compound	symmetry	case	method	remark	E − E(Pa-3) [meV per atom]
tetragonal carbon dioxide	No. 136	started as P41212	DFT-LDA	doubtful: it includes the strain energy of another functional's geometry	6.93